DFT results

[HSE06] MgAuCuGa [F-43m]: formation energy = -0.30 eV per atom
[PBEsol] ordered Zn1.5Hg0.5WO4 [P1, No. 1], under uniaxial strain of +2.4% in the [001] direction, other dimensions fixed: energy relative to the unstrained cell = 2.113 meV/atom, uniaxial stress, positive in tension = 1.987 GPa
[r2SCAN] Ta2Nb2CN [P3m1], +1% biaxial strain in the (0001) plane: volume = 13.9 Å³ per atom
[r2SCAN] MgBa2TeO6 [Fm-3m, No. 225]: lattice constant a = 8.127 Å, density = 6.467 g/cm³, mean distance to the nearest neighbour = 2.143 Å
[SevenNet-0 (machine-learned potential)] full-Heusler AlFeCo2, under uniaxial strain of +1.5% in the [111] direction, other dimensions fixed: lowest optical phonon at the zone centre (negative if imaginary) = 174.6 cm⁻¹
[MACE-MPA-0 (machine-learned potential)] Ti2Ta2CN3 [Pm, No. 6]: formation energy = -1.02 eV per atom
[PBEsol+SOC] ordered Ta0.5Nb2.5Co [I4/mmm, No. 139]: density of states within about 0.2 eV of the Fermi level = 1.118 states/eV per atom
[PBEsol] NaBaP [P-62m]: mean electron effective mass = 0.31 electron masses